Compound; Symmetry; System; Theory; Remark; Energy change ΔE on forming the pair from isolated defects [eV]
titanium aluminum germanide (Ti₄Al₇Ge); C2; middle pair; LDA; doubtful: it includes the strain energy of another functional's geometry; 0.094
Cr7Co; P4/mmm; middle pair; GGA-PBEsol; doubtful: the cells may be in different spin or electronic states, so their differences needn't come from the stated change; -0.140